Calculated properties

Calculations on gaseous MoCl5(py) (name: pentachloro(pyridine)molybdenum) with r2SCAN-D4//ωB97X-D3(BJ) (remark: not checked against measurements) yield a vertical ionization energy of 8.12 eV, an adiabatic ionization energy of 8.10 eV, a vertical electron affinity of 3.15 eV, an adiabatic electron affinity of 3.51 eV and an anion vertical detachment energy of 3.55 eV. Calculations on interstitial P in TiSi2 [Cmcm] (most stable site, P takes a site of Si and pushes that atom out, P next to 2 Si and 6 Ti, host Si displaced off the lattice sites, P taken from P2 gas) with r2SCAN meta-GGA (remark: not checked against measurements; the lowest interstitial has a host atom off its site, which may take a high barrier to reach; in the undisturbed crystal it would dissolve less, bind to vacancies more strongly and perhaps move faster) yield a solution energy (without zero-point energy) of 3.49 eV and a solution energy (with zero-point energy) of 3.52 eV. Calculations on the reaction NH3(g) + CH3* → NH2* + CH4(g) (exchange with a surface group; the molecule's H atom bonds to the surface group's C atom, and the rest of the molecule stays on the surface) at a surface Ga atom on otherwise H-covered GaN(0001) surface at −3.0% biaxial in-plane strain (H adatoms at 0.75 per surface atom, one of them on an adjacent Ga, 0.99 nm² cell) with r2SCAN+rVV10 (remark: not checked against measurements) yield an adsorption energy before reaction (negative if bound) of -1.98 eV, a reaction energy (from the separated reactants to the separated products) of -0.89 eV and a reaction energy (from the separated reactants to the adsorbed products, before desorption) of -0.66 eV. With r2SCAN+rVV10, we obtain for the etch step Cl(g) → Cl (on the site's own Si), with the surface's Si-Si parted (the first reaction of Cl• near the Si-Si chain bond of (*Si)(*SiH)2SiCl) on Si(110) with one H bonded to every outermost Si atom (surface unit cell of 1.25 nm²) (remark: without the halogen atom's spin-orbit coupling) a zero-point correction to the reaction energy (from the separated reactants to the product) of 0.03 eV.